Compound & Symmetry & System & Method & Remark & Result & experimental value \\
\hline
orthorhombic MnFeGaO4 & #74 & - & r2SCAN+U & - & cell volume per atom 10.9 Å3/atom & - \\
Zr3TaFe8 & R3m & (01-12) surface & r²SCAN & - & γ_surf 2.47 J m-2 & - \\
NaCu2PSe4 & I-42m & - & r²SCAN & - & bulk modulus K 52 GPa & - \\
orthorhombic PdSe2 & Pbca & - & HSE06, intrinsic part, bands filled at 300 K & - & HSE06 SHC -1 ħ/e S/cm; HSE06 spin Hall conductivity with spin polarization parallel to the spin current 1 ħ/e S/cm & - \\
rhombohedral Zr2ZnAl3 & #166 & - & r2SCAN+rVV10 & - & net magnetization 0.00 μB per atom & - \\
hexagonal HoCuGe & #186 & - & r²SCAN & - & formation energy per atom -0.77 eV per atom & - \\
rhombohedral RbLaO2 & #166 & - & r2SCANh & without LO-TO splitting & ω_max(Γ) 424 cm⁻¹ & - \\
orthorhombic K2Cu(CO3)2 & #43 & - & r2SCAN+U & - & volumetric mass density 2.82 g/cm3; decomposition energy (negative if stable) -35 meV atom⁻¹ & density = 2.79 g/cm³ (single crystal) \\
tetragonal SrGeO4H2 & #122 & - & r²SCAN & - & volumetric mass density 4.16 g/cm3; decomposition energy (negative if stable) 16 meV atom⁻¹; cohesive energy 4.68 eV per atom & - \\
rhombohedral Bi2Sb2Te3 & #166 & (10-17) facet & r2SCAN+rVV10 & - & E_vac − E_F 4.32 eV & - \\
sekaninaite (Fe2Al4Si5O18) & - & - & r2SCAN+U & - & formation energy per atom -2.99 eV per atom & formation enthalpy = -8471 kJ/mol (ferrocordierite, 298 K) \\
orthorhombic K2NaAlP2 & #72 & - & HSE06 & - & largest principal value of the lattice thermal conductivity tensor at 300 K (HSE06, phonon BTE) 3.52 W/(m·K) & - \\